lone Pd adatom on an octahedrally coordinated (1T) SnS$_{2}$ monolayer
functional: r2SCAN+rVV10
nearest-neighbor S distance at the lowest-energy site: 2.33 Å
adsorption height at the most stable site, measured from the clean surface's topmost atom: 0.22 Å
net Bader charge at the lowest-energy adsorption site: 0.08 e
abs(μ$_{spin}$) on the adatom (Hirshfeld, lowest site): 0.00 Bohr magnetons

lone Ta adatom on an octahedrally coordinated (1T) HfS$_{2}$ monolayer
functional: r2SCAN+rVV10
shortest distance to an S atom at the transition state of the lowest-barrier hop: 2.29 Å
saddle-point height over the outermost atom of the clean surface, lowest-energy hopping path: 0.27 Å
Bader charge at the transition state of the lowest-barrier hop: 1.00 e
absolute Hirshfeld spin moment of the adatom at the saddle point of the easiest hop: 0.27 Bohr magnetons

a single Nb adatom on monolayer WS2
functional: r2SCAN+rVV10
remark: the adatom is metastable, as it's lower once it enters or rearranges the surface
nearest-neighbor S distance at the lowest-energy site: 2.40 Å
adsorption height at the most stable site, measured from the clean surface's topmost atom: 1.49 Å
net Bader charge at the lowest-energy adsorption site: 0.98 e
abs(μ$_{spin}$) on the adatom (Hirshfeld, lowest site): 2.90 Bohr magnetons